Calculated properties

We ran PBEsol on the band of the Hf-O stretch of OH bonded to Hf and Zr (one mode per cell) at the reacting site after the step Zr-O-H* + HfCl4 → Zr-O-HfCl3* + HCl (earlier: ZrCl4 binds at O-H and loses Cl as HCl, then H2O replaces the grafted group's Cl with OH, releasing HCl (three times)) on hydroxylated (101) face of α-cristobalite SiO2 with 4.9 OH nm⁻² present as single silanols (1.6 nm² supercell) (remark: such values missed their lab check in r2SCAN+rVV10; the product may have lower forms; less sure, as it couples to atoms that were held) and found that its harmonic normal-mode frequency is 395 cm^-1.
When a gain peak (mostly the O-H stretch of hydrogen-bonded OH bonded to Ga) in the infrared difference spectrum (after less before, reacting groups only, field normal to the surface, 20 cm-1 line width) of the step O-H* + Si(OEt)4 → O-Si(OEt)3* + EtOH on amorphous InGaZnO4 with 6.9 OH per nm² (1.2 nm² cell) is calculated with r2SCAN+rVV10 (remark: such values missed their lab check in r2SCAN+rVV10; one small patch, and a learned potential made the glass; the product may have lower forms), the harmonic normal-mode frequency is 3636 cm^-1.
We ran r2SCAN+rVV10 on a gain peak (mostly the Si-H stretch of SiH bonded to three Si) in the infrared difference spectrum (after less before, reacting groups only, field normal to the surface, 20 cm-1 line width) of the step BH3(g) → BH2* + H* (at two neighbouring top atoms (bare Si and bare Si)) on Si(111) covered with hydrogen except at the reacting site (1.2 nm² supercell) (remark: the product may have lower forms) and found that its harmonic normal-mode frequency is 2149 cm^-1.
When Y at the Zr position paired with Si at the Zr position in monoclinic ZrO2 (charge -1, C1 symmetry, local vibrational mode: the 2nd highest of 3) is calculated with HSE06 at r2SCAN's lattice (remark: its lab check passed, but had no case like this), the mode frequency (harmonic) is 917 cm^-1.
We ran r2SCAN+rVV10 on a gain peak (mostly the N-H stretch of hydrogen-bonded NH bonded to two Si; the higher in wavenumber of 2 such) in the infrared difference spectrum (after less before, reacting groups only, field normal to the surface, 20 cm-1 line width) of the step N-H* + SiHCl3 → N-SiHCl2* + HCl on β-Si3N4(0001) with 6.0 NH2 and 6.0 NH per nm² (1.5 nm² cell) (remark: such values missed their lab check in r2SCAN+rVV10; the product may have lower forms) and found that its harmonic normal-mode frequency is 3312 cm^-1.
When Li in an interstitial position paired with Ag at the Zn position in wurtzite ZnO [P63mc] (charge +1, Cs symmetry, local vibrational mode: the highest of 5) is calculated with HSE06 at r2SCAN's lattice (remark: its lab check passed, but had no case like this), the mode frequency (harmonic) is 691 cm^-1.
When the band of the in-plane vibration of H bonded to three Ru (mixed with the bend of CH bonded to two C and Ru; the lower in wavenumber of 2 such; 2 modes per cell) at the reacting site before the step C5H5* + H* → CpH (earlier: CpH dissociates at a bond to H) on adsorbate-free Ru(0001) (1.0 nm² supercell) is calculated with rev-vdW-DF2 (remark: such values missed their lab check in r2SCAN+rVV10), the intensity-weighted mean harmonic frequency is 858 cm^-1.
We ran PBEsol on the band of the O-H stretch of OH bonded to Al and Hf (one mode per cell) at the reacting site after the step O-H* + AlMe3 → O-AlMe2* + CH4 on hydroxylated monoclinic HfO2(-111), with 2.3 terminal OH and 2.3 bridging OH per nm² (1.3 nm² cell) (remark: such values missed their lab check in r2SCAN+rVV10; the product may have lower forms) and found that its harmonic normal-mode frequency is 3624 cm^-1.